DFT results

Formula  Space group  Case  Theory  Magnetic-ion PDOS normalized to the total DOS at the poorer DMFT gap edge (0 when the gap is absent or determined by a wide band) [%]
PdSbO4  #65  double counting: following, kelvin: 600  r²SCAN+DMFT at 600 K  0.00
Ti3VO6  R-3  double counting: fixed, kelvin: 600  r²SCAN+DMFT at 600 K with a fixed double counting  0.00